HfAuLi2 (F-43m, cubic) by r2SCAN meta-GGA → density of states within about 0.2 eV of the Fermi level 1.229 states/eV per atom, mean Fermi velocity 1.487 10⁵ m/s
CrGa2S4 (P-3m1, trigonal) by DFT-LDA → density of states within about 0.2 eV of the Fermi level 0.605 states/eV per atom, spin polarisation near the Fermi level 50.31 %, largest spin moment on one atom 2.861 μB
P4Te3 (R-3m, rhombohedral), at 1.5 gigapascals by r²SCAN+D4 → density of states within about 0.2 eV of the Fermi level 0.165 states/eV per atom
hexagonal HfB2 by SOGGA → density of states within about 0.2 eV of the Fermi level 0.093 states/eV per atom
BaPdGe3 (I4mm, tetragonal), ε_[110] = -3%, uniaxial by r²SCAN+D3(BJ)-ATM → density of states within about 0.2 eV of the Fermi level 0.365 states/eV per atom, energy relative to the unstrained cell 6.155 meV/atom, uniaxial stress, positive in tension -3.058 GPa
ordered CuS0.5Te0.5 (P-4m2, tetragonal), biaxially strained by +1.6% in the (100) plane by HSE06 hybrid DFT → density of states within about 0.2 eV of the Fermi level 0.459 states/eV per atom, mean Fermi velocity 5.877 10⁵ m/s
BaNi3 (R-3m, rhombohedral) by OFR2 → density of states within about 0.2 eV of the Fermi level 0.875 states/eV per atom, mean Fermi velocity 2.911 10⁵ m/s
Ca3Zn (Pm-3m, cubic) by r2SCAN meta-GGA → density of states within about 0.2 eV of the Fermi level 1.110 states/eV per atom
NiSi2 (Fm-3m, cubic), biaxially strained by +0.75% in the (110) plane by HSE06 hybrid DFT → density of states within about 0.2 eV of the Fermi level 0.239 states/eV per atom, mean Fermi velocity 7.589 10⁵ m/s, energy relative to the unstrained cell 1.129 meV/atom, mean in-plane stress, positive in tension 2.022 GPa
TaMo5 (P-3m1) by TPSS → density of states within about 0.2 eV of the Fermi level 0.533 states/eV per atom
MoO2I2 (C2/c, monoclinic) by OFR2 → density of states within about 0.2 eV of the Fermi level 0.153 states/eV per atom
Ti2V3Ni (R-3m, rhombohedral) by DFT (PBEsol) → density of states within about 0.2 eV of the Fermi level 0.935 states/eV per atom, shear modulus (Hill average) 73.28 GPa, Young's modulus (Hill average) 192.9 GPa, elastic constant C11 258.4 GPa, elastic constant C12 122.8 GPa, elastic constant C13 129.9 GPa